With DFT-PBEsol, we obtain for the neutral V_Ga defect (site 2 of 5) in tetragonal Ga7Ca2Ge (P-4m2, no. 115) (30-atom simulation cell) a mean outward relaxation of the nearest neighbours around the defect of -0.286 Å and a greatest distance moved by any host atom of 0.292 Å.
Calculations on trigonal Zn2BeSeTe2(11-20) surface (P3m1, no. 156) (t_film = 6.1 Å) with DFT-HSE06 yield an E_vac − E_VBM of 6.05 eV.
Calculations on the neutral Ga_i defect in tetragonal SnGa3Ir4Ca2 (P-4m2, no. 115) (relative to the pure elements, supercell of 30 atoms) with DFT-r2SCAN yield a defect formation enthalpy ΔH_f of 0.66 eV.
Calculations on monoclinic HgCd4S4Te(010) surface (Cm, no. 8) (t_film = 8.4 Å) with HISS yield a calculated minimum direct band gap of 2.626 eV.
With r2SCAN+rVV10, we obtain for the P_Te defect (site 1 of 4) in monoclinic Hg3Cd5Se4Te4 (Pm, no. 6) (1 in every 8 substituted) a calculated occupied-unoccupied gap of 0.000 eV.
With GW (G₀W₀@r2SCAN), we obtain for Al substituting for B in BaBF5 (Pmn21) (1 in 4) a calculated largest E_g near the Fermi energy of 10.96 eV and a calculated occupied-unoccupied gap of 10.96 eV.
With r2SCAN+rVV10, we obtain for the Mn_Ag defect in stannite-type SnZnAg2S4 (1 in every 8 substituted) (remark: doubtful: it includes the strain energy of another functional's geometry) a substitution energy E_sub of -0.87 eV.
With DFT-HSE06, we obtain for a film with its surfaces parallel to the (110) planes of PdPtMo (ca. 11 Å thick, in the ordered crystal's own setting, outermost Pd sites occupied by Au) a work function φ of 5.28 eV.
With DFT-HSE06, we obtain for the neutral As_i defect in orthorhombic Ga6P2As3Sb (Pmm2, no. 25) (24-atom simulation cell) a calculated occupied-unoccupied gap of 0.000 eV.
With DFT-HSE06, we obtain for an isolated sheet of MoNbSe4 a work function φ of 5.69 eV.
Calculations on a neutral Au-on-In antisite in Ca3Au2AgIn3 (P31m) (27-atom cell, from the pure elements) with DFT-HSE06 (remark: doubtful: it includes the strain energy of another functional's geometry) yield a defect formation enthalpy ΔH_f of -0.09 eV.
Calculations on the Rh_Ge defect (site 2 of 2) in α-Ge3N4 (1 in every 12 substituted) with DFT-r2SCAN yield a M_tot per cell of 1 Bohr magnetons and a largest atomic spin magnetic moment of 0.463 Bohr magnetons.
Calculations on monoclinic In2PtCa8(001) surface (C2/m, no. 12) (t_film = 6.7 Å) with AM05 yield a calculated E_gap of 0.00 eV.
With TASK, we obtain for a neutral Te vacancy in Sc2SbTe (R3m) (28-atom cell) an average DOS within approximately ±0.4 eV of the Fermi level of 0.584 states/eV per atom.
With DFT (LDA), we obtain for the neutral V_Mo defect in hexagonal Mo3Ni2O8 (P63mc, no. 186) (26-atom simulation cell) a calculated occupied-unoccupied gap of 0.000 eV.
Calculations on the P_Se defect (site 3 of 3) in monoclinic Sb2Se3 (P21/m, no. 11) (1 in every 24 substituted) with rev-vdW-DF2 (remark: doubtful: the cells may differ in a second way, such as a distortion that only some of them made, so their differences needn't come from the stated change) yield a calculated largest E_g near the Fermi energy of 0.454 eV. In the lab, undoped Sb2Se3 (phase not stated) shows a band gap of 1.2 eV (direct, approximate).